Q: What does optB88-vdW give for WGe2 in I4/mmm, #139?
A: The electronic DOS in a window of about ±0.2 eV centered on the Fermi energy is 0.329 states/eV per atom and the ⟨v_F⟩ is 4.515 10⁵ m/s.

Q: What does SCAN give for Co7Sn in Fm-3m, #225?
A: The electronic DOS in a window of about ±0.2 eV centered on the Fermi energy is 0.520 states/eV per atom, the spin polarisation of the electronic states near the Fermi level is -21.70 % and the largest single-site spin moment (m_max) is 1.643 μ_B.